First-principles data

DFT (LDA) run on orthorhombic CaO3Pt (space group Cmcm) finished: bulk modulus = 183 GPa